Computed values

| Crystal | Space group | Case | measured | Theory | Result |
|---|---|---|---|---|---|
| Ti4Co7Ge6 | Im-3m | - | - | LDA | density of states within about 0.4 eV of the Fermi energy 0.788 states/eV per atom |
| LaVN2 | P3_1 | O_N center, sublattice concentration 1/18 | - | HSE06 | density of states within about 0.4 eV of the Fermi energy 0.458 states/eV per atom |
| dilithium oxide | Fm-3m | Cd_Li center, 2.5% Cd-doped | undoped Li2O (Fm-3m): band gap 8.0 eV (single crystal) | HSE06 | calculated largest spacing between adjacent energy levels near the Fermi level 4.081 eV; calculated electronic gap between occupied and empty levels 1.131 eV; total spin magnetic moment of the cell 1 μ_B; largest atomic spin magnetic moment 0.126 μ_B |
| Ag5F4Br (100) | I4/m | d_slab = 3.9 Å | - | r²SCAN | conduction band minimum below the vacuum level 4.50 eV |
| CaScAuTe3 | P2_1/m | - | - | HSEsol | calculated largest spacing between adjacent energy levels near the Fermi level 0.579 eV; calculated electronic gap between occupied and empty levels 0.579 eV |
| Pb2CdSTe2 (10-10) | P-3m1 | d_slab = 11.3 Å | - | r²SCAN | specific surface energy 0.36 J m⁻² |
| Cu11In9 | P2/m | - | - | HISS | density of states within about 0.4 eV of the Fermi energy 0.206 states/eV per atom |
| aluminium tetraoxycarbide | Cmc2_1 | Re_Al center (site 3 of 3), sublattice concentration 1/16 | - | r²SCAN+D3(BJ)-ATM | calculated electronic gap between occupied and empty levels 0.908 eV |
| Mg2RuCoSb2 | C2/c | Cu_Co center, sublattice concentration 1/4 | - | HSE06 | density of states within about 0.4 eV of the Fermi energy 0.326 states/eV per atom; degree of spin polarisation around EF 12.16 %; total spin magnetic moment of the cell 3.111 μ_B; largest atomic spin magnetic moment 1.706 μ_B |
| CaMg2Pd9 | P4/mmm | Zn_Mg center, sublattice concentration 1/4 | - | M11-L | density of states within about 0.4 eV of the Fermi energy 0.614 states/eV per atom |
| Ni3PdTi4 | Cm | - | - | r²SCAN | calculated band gap 0.00 eV |
| Rb2K2AuBr2Cl | P2/m | - | - | PET-OMAD-S (machine-learned potential) | B0 13 GPa |
| Y2TaNbN4O2 | Pm | - | - | LAK | harmonic average of the effective mass of holes over crystal directions 0.951 mₑ; enthalpy of mixing ΔH_mix from the Pmc21 end members YNbN2O and YTaN2O 0.738 meV per atom |
| KSrBrI2 | Cmcm | S_Br center, 25% S-doped | - | r²SCAN | total spin magnetic moment of the cell 1 μ_B; largest atomic spin magnetic moment 0.780 μ_B |
| Co2PtAl3 | P2/m | - | - | HSE06 | density of states within about 0.4 eV of the Fermi energy 0.229 states/eV per atom |
| Sr4Zn (001) | I4/m | d_slab = 8.0 Å | - | GGA-PBEsol | density of states within about 0.2 eV of the Fermi energy 1.384 states/eV per atom |